First-principles data

We ran HSE06 on r2SCAN+rVV10 geometries on polar orthorhombic (Pca21) HfO2 (clamped to the polar phase's (011) plane at -1% biaxial strain, in its own lowest orientation) (remark: not checked against measurements) and found that its highest occupied energy level vs. that of the ferroelectric Pca2_1 film, aligned on the anions is 0.00 eV and its CBM position referenced to the CBM of the polar Pca21 film, using anion alignment is 0.00 eV.
When CH2C(C)CH on Ru(10-11) is calculated with r2SCAN+rVV10//rev-vdW-DF2 (remark: the same calculation in rev-vdW-DF2 missed its lab check), the formation energy referenced to gas-phase CH4 and H2 is 3.53 eV.
We ran transition-state theory on HSE06-D3(BJ)//r2SCAN+rVV10 with a ωB97M-V cluster correction on the etch step (*O)3SiF + HF(g) + HF(g) → (*O)2SiF2 + *OH + HF(g) (HF breaking the Si-O back bond, with a second HF as the proton's relay) on amorphous SiO2 surface bearing 1.4 free OH groups per square nanometer (Si site with initial bond lengths Si-F 1.58 Å and Si-O 1.63, 1.63, 1.65 Å, breaking the 1.65 Å bond, 1.45 nm² cell) (remark: r2SCAN+rVV10 missed its lab check on barriers; a lower adsorbed state, with the proton already passed, may exist; a lower path may exist; one patch of a glass that a learned potential made; one site of one small amorphous model; other bonds change too; the surface is metastable, as it has a lower form) and found that its log10 k (k in s⁻¹, reaction from the adsorbed state, 25 °C) is -6.7, its log10 k (k in s⁻¹, reaction from the adsorbed state, 250 °C) is 1.5 and its log10 k (k in s⁻¹, reaction from the adsorbed state, 600 °C) is 5.8.
We ran PBEsol ΔSCF on r2SCAN+rVV10 geometries on a C atom (in C8H10O2Ru; bonded to O and Ru) of reacted tricarbonyl(2,3-dimethylbutadiene)ruthenium (split into C8H10O2Ru (on Mo and O) and CO (on Mo)) on half-monolayer (2×1) phase of O in triply coordinated sites on Mo(110) (coverage = 0.89/nm2) (remark: its lab check passed, but had no case like this; other products may be lower) and found that its E_B(C 1s) (E_F = 0, calibrated to one experimental line) is 286.47 eV.
We ran HSE06 on r2SCAN+rVV10 geometries on 2D SnTe (monolayer, SnS prototype) (under -2% biaxial strain, relaxed from a polar initial structure) (remark: not checked against measurements) and found that its valence band maximum relative to the vacuum above (at 0.83 of the way from Γ to X) is -3.976 eV and its conduction band minimum at 0.83 of the way along Γ–Y relative to the top vacuum level is -3.231 eV.
When the gas-phase dissociation Mo(NMe2)3 → Mo(NMe2)2 + NMe2 is calculated with PBE0-D3(BJ)//ωB97X-D3(BJ) (remark: not checked against measurements), the bond dissociation energy at 0 K is 3.07 eV.
We ran ωB97M-V//ωB97X-D3(BJ) on gaseous Sn(OMe)3 (name: trimethoxotin) and found that its E(cation, optimized) − E(cation, neutral geometry) is -0.95 eV and its change in anion energy upon geometry optimization from the neutral structure is -0.80 eV.
When a Ga atom (bonded to 4 O at 1.86 to 1.93 Å) in InGaZnO4 with an amorphous structure (melt-quench model no. 4, without defects) is calculated with r2SCAN (remark: such values missed their lab check; a learned potential made the glass), the ⁷¹Ga C_Q is 14.6 MHz and the EFG asymmetry parameter η is 0.67.
We ran r2SCAN+rVV10 on perovskite SrHfO3 ((111) film at 0% biaxial strain, space group Pnma) (remark: not checked against measurements) and found that its average Sr–ligand bond length is 2.690 angstrom, its shortest nearest-neighbour bond length at Sr sites is 2.520 angstrom, its ECoN(Sr) is 8.2, its maximum Sr displacement from the ideal position is 0.15 angstrom, its average Hf–ligand bond length is 2.078 angstrom and its shortest nearest-neighbour bond length at Hf sites is 2.076 angstrom.
When a Ga atom (neighbours O at 1.83, 1.87, 1.87 and 1.88 Å; nearest metal Ga at 3.01 Å; 4.72 Å from the defect) at an O vacancy (charge +1; the missing O was bonded to 1 In and 2 Ga; nearest metals In at 2.0 Å, Ga at 2.0 Å, Ga at 3.1 Å, Ga at 3.1 Å and Ga at 3.5 Å) in amorphous In-Ga oxide (In:Ga = 1:5) is calculated with r2SCAN (remark: not checked against measurements; a learned potential made the glass; this method's Ga and In couplings were 30 to 70% too small in two measured radicals; the isotropic part lacks core polarization; this form is never the stable one in HSE06), the A_iso(⁶⁹Ga) is 146 MHz, the smallest-magnitude principal component of the ⁶⁹Ga HFC tensor is 141 MHz, the gallium-69 principal hyperfine parameter A of intermediate magnitude is 142 MHz and the ⁶⁹Ga hyperfine coupling A_zz (largest-magnitude principal value) is 154 MHz.
We ran HSE06 on interstitial H next to interstitial H in alpha-Al2O3 (R-3c) (charge +1, spin 1/2, about C1 symmetry, nucleus: Al with 6 O at 1.90 to 1.93 Å and 1 H at 1.98 Å, 1.98 Å from the atom with the most spin) (remark: this charge is never the stable one; the isotropic part lacks core polarization) and found that its isotropic hyperfine parameter a for ²⁷Al is -22.0 MHz and its ²⁷Al dipolar hyperfine coupling b (A_∥ = a_iso + 2b) is 1.22 MHz.
We ran RPBE on the Σ25 (430)[001] symmetric tilt grain boundary in CsCl-type IrAl (remark: not checked against measurements; a lower structure may exist; may depend on the cell's size) and found that its γ_GB is 1.190 J m⁻².
We ran optB88-vdW//rev-vdW-DF2 on the reaction AlH2(acac)* → AlH(acac)* + H* on Al/Co-terminated CoAl(110) (acac: acetylacetonate) (remark: this method puts whole depositions too far uphill) and found that its ΔE_r (each adsorbed species calculated separately) is -0.07 eV.
When the aqueous cleavage of the Si-O bond of Si(CH2NH2)(OH)2-OSiH3 (a cluster model of a low-k film or a silane's monolayer) by water (helped by H3PO4) (extra explicit waters: 3, etchant: 1 M, mechanism: associative) is calculated with ωB97M-V/C-PCM//B3LYP-D4 (remark: this method missed its lab check), the free energy of the product complex with respect to the isolated reactants at 25 °C is -41.9 kJ mol⁻¹.
When fluorine interstitial migration in metallic rhodium (Fm-3m) (at the highest-energy saddle point for 3D diffusion, F coordinated by 6 Rh) is calculated with r2SCAN, the F Bader charge is -0.70 e and the volume of the F atom's Bader basin is 7.0 Å³.
We ran harmonic transition-state theory on RPBE//rev-vdW-DF2 on CH2CHCH2* -> CH2CHCH* + H* on IrSi(011) with Si termination, in the b < a < c setting and found that its log10 of the rate constant of the forward reaction in s⁻¹ at 200 °C is 0.7, its log10 of the rate constant of the forward reaction in s⁻¹ at 300 °C is 2.9, its log10 of the rate constant of the forward reaction in s⁻¹ at 400 °C is 4.4 and its log10 of the reverse rate constant in s⁻¹ at 300 °C, per site at unit coverages is 4.2.
When a surface Co atom (bonded to 7 Si, and to Br of the adsorbate; 0.5 Å below the adsorbate-free surface's top heavy atom) beside reacted HBr (split into Br (on Co and Si) and H (on Co)) on clean CoSi2(111) surface with Si–Co–Si trilayer termination (coverage = 0.91/nm2) is calculated with r2SCAN ΔSCF on r2SCAN+rVV10 geometries (remark: its lab check passed, but had no case like this; its calibration, in a metal, may not carry over; other products may be lower), the E_B(Co 2p3/2) (E_F = 0, calibrated to one experimental line) is 778.21 eV.
We ran detailed balance with unit sticking on optB88-vdW//rev-vdW-DF2 on adsorbed WI4 on Si-terminated tetragonal WSi2(112) (remark: the same calculation in rev-vdW-DF2 missed its lab check on binding energies; the surface itself rearranges; some starts fell apart, so it may be short-lived) and found that its log10 k_des(200 °C) in s⁻¹ is -20.9, its log10 k_des(300 °C) in s⁻¹ is -14.2 and its log10 k_des(400 °C) in s⁻¹ is -9.4.
When the gas-phase dissociative electron attachment e⁻ + AlMe(AsH3) → Al(AsH3)⁻ + CH3 is calculated with ωB97M-V//ωB97X-D3(BJ) (remark: not checked against measurements), the thermochemical reaction threshold ΔE(0 K) is 2.65 eV.
When the gas-phase ion-pair process e + C2F2 → CF⁺ + CF⁻ + e (parent molecule: difluoroacetylene) is calculated with CCSD(T)//ωB97X-D3(BJ) (remark: not checked against measurements), the thermochemical reaction threshold ΔE(0 K) is 13.50 eV.
When a surface Ti atom (bonded to 5 O, and to Cl of the adsorbate; 0.5 Å below the adsorbate-free surface's top heavy atom; one of 3 alike) beside the adsorbed product of the step HfCl3* → HfCl2* + Cl* (earlier: HfCl4 dissociates at its bond to Cl) on bare anatase-phase TiO2 (101) substrate (coverage = 0.86/nm2) is calculated with r2SCAN on r2SCAN+rVV10 geometries (remark: the product may have lower forms), the ground-state q_Bader(Ti) is 2.25 e, the Bader charge on Ti in the core-hole state, including the charge of the hole is 2.03 e and the max–min spread in initial-state Ti 2p3/2 chemical shifts among like atoms is 0.20 eV.
When the second intermediate in the aqueous cleavage of the Si-Ge bond of SiH(GeH3)2-GeH3 (a cluster model of SiGe) by water (3 further explicit waters, in pure water, associative path; at this point: with the bond broken and a new group on the center) is calculated with B3LYP-D4/C-PCM, the Si(central)–Ge(leaving) bond length is 4.253 angstrom, the silicon–oxygen distance in the new bond is 1.680 angstrom and the ∠(new bond, bond to LG) is 44 °.
We ran r2SCAN on beta-Ga2O3 (C2/m) containing 3.2×10²¹ tin atoms per cubic centimeter in place of 8.33% of its gallium atoms (charge-neutral periodic doping, site bonded to 6 oxygen atoms, cell fixed to the undoped r2SCAN lattice, dopant site symmetry m, no spin-orbit interaction) (remark: the same calculation in HSE06 missed its lab check) and found that its rigid-band optical effective mass of the undoped host along the a axis at the same electron density is 0.625 m_e, its b-axis optical mass m*_opt (undoped host, rigid bands, same electron concentration) is 0.583 m_e and its Drude optical mass along a × b for the undoped host bands rigidly filled with the same number of conduction electrons is 0.574 m_e.
When the aqueous equilibrium C3H12N2²⁺ ⇌ C3H11N2⁺ + H⁺ (ligand, in any protonation state: 1,3-diaminopropane) is calculated with PBE0-D3(BJ)/SMD//B3LYP-D4 with no outer waters and a literature proton hydration energy (remark: the same calculation in ωB97M-V/SMD missed its lab check; the method's mean absolute error on like measurements is 3.8 log units), the pK_a at 25 °C is 7.5.
When Sn(NMe2)4 adsorbed on bare RuAl(110) (not dissociated, surface concentration 1.00E14 cm-2) is calculated with rev-vdW-DF2 (remark: partly dissociated, with a bond stretched by over 18%; at best metastable, as a reacted form is lower in r2SCAN+rVV10), the shortest adsorbate–surface N–Ru distance is 2.13 angstrom.
When an In atom (bonded to 6 O; 2.66 Å from the defect) at interstitial H (charge +1; as a hydroxyl; nearest metals Ga at 2.4 Å, In at 2.4 Å, In at 2.7 Å, Zn at 2.8 Å and Zn at 3.0 Å) in amorphous oxide with a metal composition of In:Ga:Zn = 2:1:2 is calculated with r2SCAN (remark: such values missed their lab check, which had only other elements; a learned potential made the glass; the sign means little, as η is near 1), the C_Q (e²qQ/h) of ¹¹⁵In is 139 MHz and the EFG asymmetry parameter η is 0.99.
When an added Mo atom in organosilicate glass (SiCOH), methyl-to-silicon ratio 2:3 (defect charge +1, ensemble average over cells) is calculated with DD-PBE0 on r2SCAN geometries (remark: not checked against measurements; the glass is a bond-switching model; an electronic state is unsure; a lower path may be missing; a saddle is unconfirmed), the migration energy barrier to a distance of 10 Å, referenced to the lowest site is 1.92 eV.
When PdIn (Pm-3m) (averaged over orientations, single crystal with fully diffuse surfaces) is calculated with r2SCAN + a Boltzmann size-effect model (remark: not checked against measurements; its bulk resistivity comes from a calculation that missed its lab check), the thin-film resistivity at 295 K and 5 nm thickness is 19.0 μΩ cm, the thin-film resistivity at 295 K and 10 nm thickness is 14.7 μΩ cm, the thin-film resistivity at 295 K and 20 nm thickness is 12.4 μΩ cm and the thin-film resistivity at 295 K and 50 nm thickness is 11.0 μΩ cm.
We ran LAK ΔSCF on r2SCAN geometries on a Hf atom (bonded to 7 O at 2.04 to 2.40 Å; 3.0 Å into the orthorhombic Hf0.5Zr0.5O2 from the electrode's outer plane that the polarization points away from) in a stack of orthorhombic-phase Hf0.5Zr0.5O2 layer contacted on both sides by W(001), with oxygen added at 6.0 atoms nm⁻² (remark: atoms' shifts narrowly missed their lab check; one small model of the interface; the stack has a lower, rebuilt form; the oxide's binding energies are probably too high) and found that its Hf 4f chemical shift with respect to HfF4 vapour (solid's binding energy from the Fermi level, vapour's from the vacuum level) is -8.55 eV.
We ran DD-PBE0 + transition-state theory with r2SCAN prefactors on an O vacancy in amorphous Ga-Zn oxide (Ga:Zn = 2:1) (168-atom sample no. 2) (remark: a learned potential made the glass; not checked against measurements) and found that its activation energy for defect diffusion (charge +2, 100–400 °C) is 1.78 eV and its log10 of the diffusion pre-exponential factor D_0 in cm²/s, charge state +2, 100 to 400 °C is 0.1.
We ran rev-vdW-DF2//r2SCAN+rVV10 on a full inhibitor layer of iodoethane (bound by EtI + H* → C2H5* + HI) on amorphous Si3N4 with 4.3 NH2 and 4.3 NH per nm² (1.16 nm² cell, 5.2 molecules per nm²) (remark: r2SCAN+rVV10 missed its lab check on layers' densities and losses; one patch of a glass that a learned potential made; the full layer is unfavourable at 200 °C and 100 Pa; the slab has a lower form; this layer may not form) and found that its reaction energy per molecule, averaged over the layer is 0.22 eV and its re-adsorption reaction energy of the least strongly bound molecule is 0.46 eV.
We ran scalar-relativistic r2SCAN on an isolated Na⁰–Sn⁰ atom pair (lowest electronic state found, unrestricted calculation) and found that its ⟨S^2⟩ at 0.25 Å separation is 0.75, its ⟨S^2⟩ at 0.3 Å separation is 0.75, its ⟨S^2⟩ at 0.35 Å separation is 0.75, its ⟨S^2⟩ at 0.4 Å separation is 0.76, its ⟨S^2⟩ at 0.45 Å separation is 0.76 and its ⟨S^2⟩ at 0.5 Å separation is 0.76.